DFT results

r²SCAN run on BaCuS2 (P4/mmm) finished: elastic constant C33 = 87.60 GPa, elastic constant C44 = 28.97 GPa, Poisson's ratio from the Hill-averaged bulk and shear moduli = 0.284, longitudinal acoustic velocity (polycrystalline average) = 4.597 km/s, shear sound speed (polycrystalline) = 2.526 km/s, Debye temperature from elastic constants = 289.7 K
HSE run on beryllium nitride, (10-10)-cut slab, thickness ≈ 7 Å, Zn substituted for the outermost Be finished: calculated bandgap = 2.64 eV
r²SCAN run on Hf2CrMn3 (R-3m), Re substituting for Mn, 1 in 12 (remark: doubtful) finished: lattice parameter a = 5.192 Å, c-axis lattice parameter = 12.02 Å, average bond length at the dopant site (6 nearest neighbors) = 2.583 Å, volumetric strain based on volume per atom = 0.396 %
GGA-PBEsol run on Zr3TiN4H4 (I4mm) finished: highest Gamma-point phonon wavenumber of the calculated cell = 1081 cm⁻¹
r²SCAN run on YIr3 (C2/m), neutral iridium vacancy (site 1 of 3), 36-atom supercell finished: electronic density of states near the Fermi level (within about 0.4 eV) = 0.795 states/eV per atom
HSE run on K2SnBr4 (C2/m), (001) face, 15.7 Å slab finished: mean nearest-neighbor separation = 3.056 Å, height difference between the highest and lowest nuclei in the film = 13.34 Å, shortest interatomic distance d_min = 2.887 Å
HSE run on SrCaAuAl (Amm2), (010) face, 6.5 Å slab finished: electron work function = 3.07 eV
rVV10 run on Ta4W (I4/m), (100) face, 10.9 Å slab (remark: doubtful: it includes the strain energy of another functional's geometry) finished: γ_surf = 3.14 J m-2